Simulation summary

The (11-20) surface of CoOsF6 in R-3 (10.4 Å film) was studied in HSE06, where its IP equals 7.92 eV.
Ir8Al7Co in I4/mmm (close pair) was studied in PBEsol, where its electronic density of states near the Fermi level (within about 0.4 eV) equals 0.412 states/eV per atom, its spin polarization ratio near the Fermi energy equals -49.64 %, its net spin magnetic moment per cell equals 4.91 Bohr magnetons and its largest local magnetic moment (spin contribution) equals 1.786 Bohr magnetons.